Calculations on the aqueous cleavage of the Si-O bond of Si(CH3)2-O in the ring Si(CH3)2O(SiH2O)3 (a cluster model of a low-k organosilicate) by water (microsolvated by 3 additional waters, in pure water, direct adduct-free channel) with LC-ωPBE-D3(BJ)/SMD//B3LYP-D4 (remark: this method missed its lab check) yield a Gibbs energy barrier at 25 °C (largest rise from the reactants or any minimum reached first) of 128.5 kJ/mol and a log10 of the Eyring rate per bond in s⁻¹ (25 °C, in pure water) of -9.7.